DFT results

According to rev-vdW-DF2//r2SCAN+rVV10, the reaction H(g) + Cl* → HCl(g) (abstraction by a radical) at a surface Si atom on chlorine-terminated Si(001)-2×1 surface, in-plane strain −3.0% (positive = tensile) (slab model with a 2.22 nm² lateral cell) (remark: not checked against measurements) has an adsorption energy before reaction (negative if bound) of -0.06 eV, a reaction energy (from the separated reactants to the separated products) of -0.52 eV, a reaction energy (from the separated reactants to the adsorbed products, before desorption) of -0.74 eV and a desorption energy of the gaseous product of 0.22 eV.
At the scalar-relativistic r2SCAN level, a free pair of neutral palladium and iodine atoms (projectile: Pd, target: I at rest, energy: lab frame, scattering: classical, potential: repulsive part, state: lowest found) (remark: not checked against measurements) shows a nuclear stopping cross section (at 184 eV) of 487 eV Å², a nuclear stopping cross section (at 552 eV) of 967 eV Å², a nuclear stopping cross section (at 1839 eV) of 1830 eV Å² and a nuclear stopping cross section (at 5516 eV) of 2980 eV Å².
According to ωB97M-V//ωB97X-D3(BJ), gaseous MnCp(NH2) (name: amido(cyclopentadienyl)manganese) (remark: not checked against measurements) has a vertical ionization energy of 7.47 eV, an adiabatic ionization energy of 7.30 eV, a vertical electron affinity of 0.06 eV, an adiabatic electron affinity of 0.25 eV and an anion vertical detachment energy of 0.52 eV.
At the DFT (r2SCAN) level, a Zn atom (bonded to 4 O; 3.08 Å from the defect) at interstitial H (charge -1; as H on metal; nearest metals Zn at 1.8 Å, In at 1.9 Å, Zn at 3.0 Å, Zn at 3.1 Å and In at 3.2 Å) in a-InGaZnO (In:Ga:Zn = 4:2:3) (remark: not checked against measurements; a learned potential made the glass; usually not the lowest form at this charge; without the cell's charged background, about 0.2 eV higher per unit of positive charge; with the core hole its sign may differ) shows an initial-state Zn 1s binding-energy shift (relative to its element's mean in the defect-free film) of -0.32 eV and an initial-state Zn 1s binding-energy shift (relative to the same atom without the defect) of -0.14 eV.
At the scalar-relativistic CCSD(T) level, a free pair of neutral vanadium and antimony atoms (unrestricted formalism, lowest electronic state obtained) (remark: unlike r2SCAN's) shows a net number of unpaired spins (1.4 Å apart) of 2.
At the r2SCAN-D4/SMD//B3LYP-D4 level, the aqueous cleavage of the Ge-O bond of GeCl(OH)2-OGeH3 (a cluster model of GeO2) by water (3 further explicit waters, in pure water, associative path) (remark: this method missed its lab check) shows a Gibbs energy of the product complex relative to the separated reactants (25 °C) of 9.6 kJ/mol.
At the scalar-relativistic CCSD(T) level, an isolated pair of neutral H and Ta atoms (lowest electronic state found, spin-unrestricted) (remark: unlike r2SCAN's) shows a net number of unpaired spins (1.4 Å apart) of 2.
At the transition-state theory on HSE06-D3(BJ)//r2SCAN+rVV10 level, the reaction C3H9Si* + H2O → C3H10OSi + H* at a full inhibitor layer of (dimethylamino)trimethylsilane (bound by SiMe3(NMe2) + H* → SiC3H9* + C2H7N; 3.4 per nm²) on a-TiO2 slab with 4.1 surface OH per nm² (1.46 nm² slab cell, gas phase at 10 Pa) (remark: r2SCAN+rVV10 missed its lab check on layers' densities and losses; one patch of a glass that a learned potential made; with estimated vibrations) shows a log10 of the rate constant of the reaction from the adsorbed state in s⁻¹ (250 °C) of -0.4.
At the r2SCAN+rVV10 level, one HCl molecule in PSG with a 1:8 P:Si atomic ratio (modeled as Si32P4O74) (passing through a ring of 8 Si and 8 O at one periodic cell's bottleneck, centred 1.66 Å from the nearest atom of the undisturbed structure, closest contact 1.91 Å between H of the gas and O of the glass) (remark: the glass is a bond-switching model; for the intact gas, which may also react with the glass) shows a length of the hop over the barrier of 4.9 Å, a largest net move of an atom of the glass in the hop over the barrier of 0.7 Å, a barrier of that single hop from its shallower side (at coarser settings) of 1.18 eV and a barrier of that single hop from its deeper side (at coarser settings) of 1.52 eV.
At the ωB97M-V/SMD//B3LYP-D4 level, the second transition state in the aqueous oxidation of the Si-C bond of Si(OH)3-CH3 (a cluster model of a low-k organosilicate) by H2SO5 (3 further explicit waters, etchant at 1 mol/L, its parts already together, multistep oxidation; at this point: C-O forms, Si-C breaks, O-O breaks and 2 H transfers) (remark: probably too high, as this functional overestimates saddles with a long O-O bond) shows a Si-C Wiberg bond order (bond to the leaving group) of 0.52, an intrinsic atomic orbital charge on the central Si of 1.82 e and an intrinsic atomic orbital charge on the leaving C of -0.81 e.
At the r2SCAN+rVV10 level, an antiparallel bilayer of HfSe2 with its upper layer shifted 5/12 of the cell's long diagonal from AbC CbA stacking (under a vertical pressure of 4 GPa, sites lettered from the bottom, anions in capitals, AbC AcB is at 1/3) (remark: not checked against measurements) shows an energy (enthalpy) relative to AbC AcB stacking of 20.55 meV per unit cell, an interlayer spacing between the facing atomic planes of 2.854 Å and an electrostatic potential step (vacuum above minus below) of 60.0 mV.
According to r2SCAN+rVV10//rev-vdW-DF2, SiBr3I adsorbed on Si-terminated ZrSi2(021) (axes c < a < b) (remark: the same calculation in rev-vdW-DF2 missed its lab check) has an adsorption energy (negative if bound) of -0.67 eV and a formation energy (against HBr(g), SiH4(g), HI(g) and H2(g)) of -3.70 eV.
According to DD-PBE0, N_O in low-density a-InGaZnO4 (5.53 g/cm³) (oxygen position formerly bound to four indium atoms at 2.13, 2.16, 2.22 and 2.34 Å, Fermi level at the bottom of the conduction band, relative to half a molecule each of N2 and O2) (remark: a learned potential made the glass; not checked against measurements, and a related check on crystals missed; a single hole may be bound too weakly; one site in one model) has a formation energy (charge 0) of 4.76 eV.
At the r2SCAN+rVV10 level, the removal of one surface atom as H2O(g) on hydroxylated rutile SnO2(110), with 4.7 terminal OH and 4.7 bridging OH per nm², after adsorbing 6.2 HF per nm² (periodic surface cell, 1.29 nm² in area) (remark: not checked against measurements; an upper bound; sensitive to the slab's thickness) shows a removal energy (at the easiest site found, with any ligands taken from the surface) of 0.86 eV.
At the HSE06 on r2SCAN geometries level, an O atom (neighbours Zn at 1.90 Å (which has 3 O), Zn at 2.04 Å (4 O), Zn at 2.07 Å (4 O), In at 2.25 Å (5 O); 2.16 Å from the defect) at an O vacancy (charge +1; the missing O was bonded to 4 Zn; nearest metals Zn at 1.9 Å, Zn at 1.9 Å, Zn at 2.0 Å, Zn at 2.1 Å and Zn at 3.5 Å) in a-InZnO (In:Zn = 1:5) (remark: a learned potential made the glass; it may ionize in a larger cell; this form is never the stable one in HSE06) shows a net s spin on the atom (in its PAW sphere) of 0.006 electrons and a net p spin on the atom (in its PAW sphere) of 0.035 electrons.
At the DD-PBE0 level, oxygen vacancy (V_O) in amorphous indium gallium zinc oxide with In:Ga:Zn = 1:3:2 (structure 8, 168 atoms per cell) (remark: a learned potential made the glass; not checked against measurements) shows a transition level below conduction band (+2/0, between each charge's most stable site) of 0.39 eV.
According to optB88-vdW//PBE0-D3(BJ), the gas-phase reaction Al(hfac)(CH3)2 → Al(hfac)(CH3) + CH3 (hfac: hexafluoroacetylacetonate) (remark: not checked against measurements) has a reaction enthalpy at 298 K of 249.3 kJ/mol.
According to PBE0-D3(BJ)//ωB97X-D3(BJ), the gas-phase dissociative ionization e⁻ + TeH(CF3) → TeH + CF3⁺ + 2 e⁻ (remark: not checked against measurements) has a thermochemical threshold energy at 0 K of 11.16 eV.
According to HSE06 on r2SCAN+rVV10 geometries, polar orthorhombic (Pca21) Hf0.5Zr0.5O2 with Si on 6.25% of the cation sites ((111) film at -1% biaxial strain, one quasi-random Hf15Zr15Si2O64 cell, uniform polarization reversal with oxygen crossing the cation planes, through Pbcm) (remark: not checked against measurements) has a switching barrier of 201.3 meV per formula unit.
At the harmonic transition-state theory on RPBE//rev-vdW-DF2 level, the dissociation step *CHCHCCH → *CHCHC + *CH on the (111) facet of Rh shows a log10 of the forward rate constant in s⁻¹ (200 °C) of 0.4, a log10 of the forward rate constant in s⁻¹ (300 °C) of 2.6, a log10 of the forward rate constant in s⁻¹ (400 °C) of 4.2 and a log10 of the backward rate constant in s⁻¹ (300 °C, per site at unit coverages) of 1.4.
At the harmonic transition-state theory on optB88-vdW//rev-vdW-DF2 level, the reaction IrCl3* + SiI3* → IrCl2* + SiClI3* on Si-terminated IrSi(011) (axes b < a < c) (remark: the same calculation in rev-vdW-DF2 missed its lab check on barriers; a lower path, on which other bonds change too, may exist; the barrier may be far too high, as the path may not begin at the reactant's lowest pose; further bonds break past the saddle) shows a log10 of the backward rate constant in s⁻¹ (300 °C, per site at unit coverages) of 10.8.
According to PBEsol on rescaled r2SCAN geometries, a freestanding (111) thin film (t = 0.71 nm) of scandium trialuminide (Pm-3m, no. 221) (slab of 3 atomic layers, ordered H adlayer (3.5 atoms/nm²) on the top surface, 300 K, transport along [10-1]) (remark: not checked against measurements) has a ballistic conductance per width of 3.21 G₀/nm, a ballistic conductance per cross-sectional area of 0.352 ×10¹⁵ S/m², a ratio to the bulk's ballistic conductance per area of 0.611, a ratio to the bulk's conductivity (at the same constant relaxation time) of 0.320 and a ratio to the clean film's ballistic conductance (along the same crystal direction) of 1.06.
At the DD-RSH-CAM level, a Li interstitial in B-niobia (C2/c, no. 15) (remark: a lower state may be missing; a further charge may be stable; this method missed its lab check) shows a highest stable charge of 1 e and a lowest stable charge of 0.00 e.
At the ωB97M-V//r2SCAN+rVV10 level, the reaction ZnCl2(CH3CN)2* + 2 H* (on O) → Zn vacancy holding 2 H + ZnCl2(CH3CN)2(g) at a top Zn atom (originally bonded to 3 O) on clean (10-10) facet of wurtzite-structure ZnO (periodic surface cell, 1.34 nm² in area) (remark: not checked against measurements; a state may be metastable) shows a desorption energy of the etch product of 3.20 eV.
According to r2SCAN+rVV10, Ag cluster with 6 atoms on Ir(111) (no reaction with the surface) (remark: this method missed its lab check) has an energy of the heaped or upright form less the flat-lying form of 0.57 eV.
According to DFT (r2SCAN), a W dopant on a B site in cubic boron monophosphide (in the q = -1 charge state) has an on-site force constant of W (in any direction) of 33.9 eV/Å².
At the RPBE on rescaled rev-vdW-DF2 geometries level, N substituting for one Al atom at a depth of 4.3 Å in Al/Rh-terminated RhAl(110) (off-site relaxation of N) (remark: the same calculation in rev-vdW-DF2 missed its lab check on pure metals) shows a substitution energy (N taken from gaseous NH3 minus 3/2 H2, Al returned to solid Al) of 6.03 eV.
At the a collision-limit estimate on PBE0-D3(BJ) level, the gas-phase reaction [Sc(NEtMe)3]2 → 2 Sc(NEtMe)3 (remark: not checked against measurements) shows a log10 of an upper bound on the high-pressure rate constant in s⁻¹ (200 °C) of -6.2, a log10 of an upper bound on the high-pressure rate constant in s⁻¹ (300 °C) of -1.5 and a log10 of an upper bound on the high-pressure rate constant in s⁻¹ (400 °C) of 1.9.
According to hybrid DFT (HSE06), the N dopant at the O site of amorphous Ga-Zn-O with cation ratio Ga:Zn = 1:5 (O site with Ga–O = 1.80 Å and Zn–O = 1.89, 1.98 Å before defect formation) (remark: a learned potential made the glass; not checked against measurements, and a related check on crystals missed; a single hole may be bound too weakly; one site in one model) has a transition level below conduction band (+1/0) of 1.47 eV, a transition level below conduction band (0/-1) of 0.23 eV, a transition level above valence band (+1/0) of 1.05 eV and a transition level above valence band (0/-1) of 2.28 eV.
At the RPBE//rev-vdW-DF2 level, BH2 adsorbed on the Cu(111) surface (remark: the same calculation in rev-vdW-DF2 missed its lab check) shows a formation energy (against BH3(g) and H2(g)) of -0.36 eV.
According to r2SCAN+rVV10//rev-vdW-DF2, CH3CH(CH3)O adsorbed on Al-terminated γ-TiAl(110) (slab area 1.37 × 10⁻¹⁴ cm² per cell) (remark: not checked against measurements; the surface itself rearranges; may be far too high, as forms that rebuild the surface were set aside; the slab's lower magnetic state isn't used) has a mean formation energy per adsorbate (7.3 per nm², against CH4(g), H2O(g) and H2(g)) of 1.90 eV.
At the LAK on r2SCAN geometries level, O-doped GaN (P63mc, 6.25% of N sites substituted, 2.7×10²¹ cm⁻³) (periodic dopants in charge state q = 0, undoped lattice parameters from r2SCAN, w/o SOC) (remark: the same calculation in HSE06 missed its lab check; the Fermi level is uncertain) shows a Fermi level above the valence band edge of 4.154 eV and a rise of the absorption edge of 1.770 eV.